Calculated properties

- amorphous Ga-Zn oxide (Ga:Zn = 1:2), Ga atom (bonded to 4 O; 3.85 Å from the defect) at interstitial H (charge +1; as a hydroxyl; nearest metals Ga at 2.4 Å, Zn at 2.4 Å, Zn at 2.4 Å, Zn at 2.7 Å and Zn at 2.9 Å): r2SCAN meta-GGA (remark: such values missed their lab check; a learned potential made the glass; includes a lasting rearrangement of the glass) ⁷¹Ga quadrupole coupling constant (C_Q) -7.5 MHz, asymmetry parameter of the nuclear quadrupole interaction 0.75
- amorphous InGaZnO4 of low density (4.75 g/cm³), Ga atom (bonded to 4 O at 1.78 to 1.86 Å), defect-free, quenched sample 3: r2SCAN meta-GGA (remark: such values missed their lab check; a learned potential made the glass) ⁷¹Ga quadrupole coupling constant (C_Q) -13.0 MHz, asymmetry parameter of the nuclear quadrupole interaction 0.28
- amorphous In-Ga-Zn oxide (In:Ga:Zn = 10:1:1), Ga atom (bonded to 5 O; 2.38 Å from the defect) at interstitial H (charge -1; as a hydroxyl; nearest metals Zn at 2.3 Å, Ga at 2.4 Å, In at 2.6 Å, In at 2.6 Å and In at 2.9 Å): HSE06 on r²SCAN geometries (remark: such values missed their lab check; a learned potential made the glass; it may ionize in a larger cell; metals trap two of the electrons, and in HSE06 such forms are almost never as stable as charge +1; includes a lasting rearrangement of the glass) ⁷¹Ga quadrupole coupling constant (C_Q) -8.9 MHz
- amorphous Ga-Zn-O with Ga:Zn = 1:1, Ga atom (bonded to 4 O at 1.88 to 1.89 Å), pristine, quenched model 1: r2SCAN meta-GGA (remark: such values missed their lab check; a learned potential made the glass) ⁷¹Ga quadrupole coupling constant (C_Q) 12.7 MHz, asymmetry parameter of the nuclear quadrupole interaction 0.81
- amorphous oxide with a metal composition of In:Ga:Zn = 1:3:2, Ga atom (bonded to 5 O at 1.90 to 2.07 Å), pristine, quenched model 1: HSE06 on r²SCAN geometries (remark: such values missed their lab check; a learned potential made the glass) ⁷¹Ga quadrupole coupling constant (C_Q) 20.1 MHz
- amorphous In-Ga-O with In:Ga = 3:1, Ga atom (bonded to 4 O; 2.78 Å from the defect) at interstitial H (charge -1; as H on metal; nearest metals In at 1.8 Å, In at 2.0 Å, Ga at 2.8 Å, In at 3.0 Å and Ga at 3.1 Å): LAK on r²SCAN geometries (remark: such values missed their lab check; a learned potential made the glass; usually not the lowest form at this charge; the sign means little, as η is near 1) ⁷¹Ga quadrupole coupling constant (C_Q) 19.3 MHz
- amorphous Ga₂O₃, Ga atom (neighbours O at 1.86, 1.88, 1.91, 1.94 and 2.07 Å; nearest metal Ga at 2.80 Å; 2.57 Å from the defect) at interstitial H (charge +1; as a hydroxyl; nearest metals Ga at 2.5 Å, Ga at 2.6 Å, Ga at 2.6 Å, Ga at 3.2 Å and Ga at 3.3 Å): HSE06 on r²SCAN geometries (remark: such values missed their lab check; a learned potential made the glass) ⁷¹Ga quadrupole coupling constant (C_Q) -23.7 MHz, asymmetry parameter of the nuclear quadrupole interaction 0.57
- amorphous oxide with a metal composition of In:Ga:Zn = 2:2:1, Ga atom (bonded to 4 O; 2.38 Å from the defect) at interstitial H (charge +1; as a hydroxyl; nearest metals Ga at 2.4 Å, In at 2.5 Å, Ga at 2.5 Å, Zn at 2.6 Å and Ga at 2.9 Å): r2SCAN meta-GGA (remark: such values missed their lab check; a learned potential made the glass) ⁷¹Ga quadrupole coupling constant (C_Q) -11.1 MHz, asymmetry parameter of the nuclear quadrupole interaction 0.48